Co1 Fe1 (1 1 0) (space group Pm-3m, #221), film thickness 4.0 Å
functional: PBEsol+SOC
work function: 4.85 eV

Au1 Cu1 Ni2 (space group I-4m2, #119), neutral point defect Au_Ni (site 1 of 2), 32-atom supercell
functional: PBEsol
density of states N(E) averaged over approximately E_F ± 0.4 eV: 1.260 states/eV per atom
degree of spin polarisation around E_F: -28.90 %
total magnetization of the cell: 4.283 Bohr magnetons
largest single-site spin moment (m_max): 0.316 Bohr magnetons